[RPBE//rev-vdW-DF2] loss of one H atom from adsorbed CH₃NCH₂ to the Al/Ru-terminated RuAl(110) surface, leaving CH₃NCH* and H*: activation barrier from the adsorbed reactant = 0.02 eV, energy of the transition state relative to the gas-phase reactant = -0.83 eV
[r2SCAN ΔSCF on r2SCAN+rVV10 geometries] clean (101̄0)-oriented AlN surface, C atom (in C6H18N3Ti; bonded to 3 H and N; C-N 1.47 Å; one of 5 alike) of the adsorbed product of the step Ti(NMe2)4 → Ti(NMe2)3* + NMe2*, coverage = 1.08/nm2 (remark: not checked against measurements; the product may have lower forms): core-level C 1s binding-energy shift (relative to C bonded to 3 H and N in gaseous Ti(NMe2)4, a mean over 8 such atoms) = 0.01 eV, initial-state part of the C 1s shift (relative to C bonded to 3 H and N in gaseous Ti(NMe2)4, a mean over 8 such atoms) = 1.26 eV, final-state (screening) part of the C 1s shift (relative to C bonded to 3 H and N in gaseous Ti(NMe2)4, a mean over 8 such atoms) = -1.25 eV
[HSE06] Al₈SbAs₇ in #216, F interstitial, ordered alloy (remark: a lower state may be missing; this method missed its lab check): highest stable charge = 1 e, lowest stable charge = -1 e
[r2SCAN+rVV10//rev-vdW-DF2] the reaction SiH3N(CH3)2* → SiH2N(CH3)2* + H* on Sc/Si-terminated ScSi(010) (axes c < a < b) (remark: not checked against measurements): reaction energy (each species adsorbed separately) = -0.10 eV
[r2SCAN] extra strontium atom in amorphous hydrogenated silicon carbide (a-SiC:H) with H content of 42%, mean of per-cell minimum-energy sites (remark: not checked against measurements; the glass is a bond-switching model; a charge between them is left out, as it didn't stay on the guest): transition level above valence band (+2/0) = 0.95 eV
[r2SCAN] amorphous In-Zn oxide (In:Zn = 1:2), O atom (bonded to 2 In and 2 Zn; 3.26 Å from the defect) at interstitial H (charge -1; as a hydroxyl; nearest metals Zn at 2.5 Å, Zn at 2.7 Å, In at 2.8 Å, Zn at 2.8 Å and In at 3.1 Å) (remark: not checked against measurements; a learned potential made the glass; it may ionize in a larger cell; metals trap two of the electrons, and in HSE06 such forms are almost never as stable as charge +1; includes a lasting rearrangement of the glass; without the cell's charged background, about 0.2 eV higher per unit of positive charge; with the core hole its sign may differ): initial-state O 1s binding-energy shift (relative to its element's mean in the defect-free film) = 0.14 eV, initial-state O 1s binding-energy shift (relative to the same atom without the defect) = 0.03 eV
[r2SCAN-D4//ωB97X-D3(BJ)] the gas-phase ion-pair formation e⁻ + NbCl5(NHMe2) → NbCl4(NHMe2)⁺ + Cl⁻ + e⁻ (remark: not checked against measurements): thermochemical threshold energy at 0 K = 6.57 eV
[G0W0@ωB97X-D3(BJ)//ωB97X-D3(BJ)] gaseous ScCp, name: (cyclopentadienyl)scandium (remark: not checked against measurements): binding energy of occupied level 7 (counted from the highest, with levels of like energy grouped) = 17.6 eV, binding energy of occupied level 8 (counted from the highest, with levels of like energy grouped) = 18.0 eV, binding energy of occupied level 9 (counted from the highest, with levels of like energy grouped) = 22.5 eV, binding energy of occupied level 10 (counted from the highest, with levels of like energy grouped) = 26.9 eV, binding energy of occupied level 11 (counted from the highest, with levels of like energy grouped) = 36.6 eV, binding energy of occupied level 12 (counted from the highest, with levels of like energy grouped) = 38.0 eV
[HSE06] beta-gallium oxide, substitutional Ca impurity at the Ga site complexed with a H interstitial, energetically preferred configuration in each charge state (remark: the supercell may bias an open shell's anisotropy; not checked against measurements): lowest principal value of the elastic dipole (positive if it expands the crystal) (charge +1, Fermi level at the valence band top) = 10.0 eV, middle principal value of the elastic dipole (positive if it expands the crystal) (charge +1, Fermi level at the valence band top) = 17.7 eV, highest principal value of the elastic dipole (positive if it expands the crystal) (charge +1, Fermi level at the valence band top) = 19.6 eV
[harmonic transition-state theory on rev-vdW-DF2] dissociation of adsorbed WO₂Cl₂ into adsorbed WO₂Cl and Cl on O-covered, Si-terminated tetragonal WSi₂(112) (12.9 O nm⁻²), in-plane cell area 1.24 nm² (remark: this method missed its lab check on clean surfaces' barriers; the surface itself rearranges; may include a further rebuilding of the surface; any barrier to entering the layer is left out): log10 of the reaction probability per collision from the gas (300 °C, if the layer doesn't block it) = -6.0
[HISS] 3C-silicon carbide, substitutional F impurity at the C site, overall spin moment 0 μB when the defect charge is +3, 1 μB when it is +2 (remark: such values missed their lab check): vertical emission energy if radiative (electron capture at charge +3) = 1.02 eV, vertical photoionization energy (electron release from charge +2) = 1.41 eV, vertical emission energy if radiative (hole capture at charge +2) = 1.34 eV, vertical photoionization energy (hole release from charge +3) = 1.73 eV
[transition-state theory with Eckart tunneling on ωB97M-V//ωB97X-D3(BJ)] gas-phase formation of RuHF₄ and SiF(CH₃)₃ from RuF₅ and SiH(CH₃)₃ via ligand exchange (remark: not checked against measurements; in ωB97M-V at 300 °C it's limited by collisions, so only an upper bound; overstated, as the saddle lies below the reactants): log10 of the reaction probability per collision (100 °C, high-pressure limit) = 0.0, log10 of the reaction probability per collision (200 °C, high-pressure limit) = 0.0, log10 of the reaction probability per collision (300 °C, high-pressure limit) = 0.0, log10 of the reaction probability per collision (400 °C, high-pressure limit) = 0.0